First-principles data

Calculations on TaVNb2O10 (Cm) with MACE-MPA-0+D3(BJ) (machine-learned potential) (remark: doubtful: the cell and its end members may not have kept one structure) yield an excess enthalpy over a mechanical mixture of C2/m TaNbO5 and C2/m VNbO5 of 3.866 meV per atom.